compound	space group	system	functional	result
rock-salt SnAs	Fm-3m	+3.6% shear strain between [110] and [001]	DFT (r2SCAN)	average DOS within approximately ±0.2 eV of the Fermi level 0.317 states/eV per atom; mean Fermi speed 14.70 10⁵ m/s
B1 lanthanum antimonide	-	pressure: 0.5 GPa	DFT (r2SCAN)	average DOS within approximately ±0.2 eV of the Fermi level 0.078 states/eV per atom
AgIn	P4/mmm	-	DFT-LDA	average DOS within approximately ±0.2 eV of the Fermi level 0.327 states/eV per atom; mean Fermi speed 12.55 10⁵ m/s
IrCoSi4	R-3m	at 2 GPa	revPBE	average DOS within approximately ±0.2 eV of the Fermi level 0.328 states/eV per atom